First-principles data

According to PET-OMat-S+D3(BJ) (machine-learned potential), Mo3S5Se3Ta [P3m1] ((0001) biaxial strain, ε = +1%) has a strain-induced change in total energy of 2.812 meV per atom and an average in-plane normal stress (+ tensile, − compressive) of 2.394 GPa.
At the MACE-MPA-0 (machine-learned potential) level, O5TiW [Amm2] (+1.6% axial strain along [010] at fixed cross-section) shows a strain-induced change in total energy of 3.581 meV per atom and a uniaxial stress σ (positive in tension) of 5.190 GPa.
At the DFT-PBEsol level, GeSi7 [C2/m] (+0.75% biaxial strain in the (010) plane) shows a strain-induced change in total energy of 1.407 meV per atom and an average in-plane normal stress (+ tensile, − compressive) of 1.477 GPa.
According to PET-OMAD-S (machine-learned potential), cubic perovskite NbO3Sr [Pm-3m] (uniaxial strain ∥ [110]: -1%) has a strain-induced change in total energy of 0.694 meV per atom and a uniaxial stress σ (positive in tension) of -1.693 GPa.
At the PET-OMat-S (machine-learned potential) level, AuCu5Sn6 [C2/m] (-1.5% biaxial strain in the (010) plane) shows a strain-induced change in total energy of 2.290 meV per atom and an average in-plane normal stress (+ tensile, − compressive) of -1.212 GPa.
According to PET-OMAD-S (machine-learned potential), Cd4S3Se [P-43m] (+1% uniaxial strain along [110]) has a strain-induced change in total energy of 0.347 meV per atom and a uniaxial stress σ (positive in tension) of 0.443 GPa.
According to SevenNet-l3i5 (machine-learned potential), Li2TaNbO6 [R-3] (+1.5% biaxial strain in the (0001) plane) has a strain-induced change in total energy of 3.419 meV per atom and an average in-plane normal stress (+ tensile, − compressive) of 3.254 GPa.
According to PET-OMat-S (machine-learned potential), HfN3TiV [I4mm] (ε_biax = +2.4% in the (001) plane, all other strains zero) has a strain-induced change in total energy of 22.30 meV per atom and an average in-plane normal stress (+ tensile, − compressive) of 13.48 GPa.
At the SevenNet-0 (machine-learned potential) level, Pt3Sn2Zn3 [Pm] (uniaxial strain ∥ [010]: +0.8%) shows a strain-induced change in total energy of 0.160 meV per atom and a uniaxial stress σ (positive in tension) of 0.349 GPa.
At the MACE-MPA-0+D3(BJ) (machine-learned potential) level, ordered CdS0.5Se0.5 [P3m1] (uniaxial strain ∥ [0001]: +0.5%) shows a strain-induced change in total energy of 0.130 meV per atom and a uniaxial stress σ (positive in tension) of 0.307 GPa.
At the rigid-ion Morse (force field) level, ordered Zr0.75Ti0.25O2 [I-42m] ((110) biaxial strain, ε = -2%) shows a strain-induced change in total energy of 10.07 meV per atom and an average in-plane normal stress (+ tensile, − compressive) of -7.498 GPa.
At the DFT-PBEsol level, CaMgAsI [Pmm2] (+1% biaxial strain in the (001) plane) shows a strain-induced change in total energy of 0.576 meV per atom and an average in-plane normal stress (+ tensile, − compressive) of 0.276 GPa.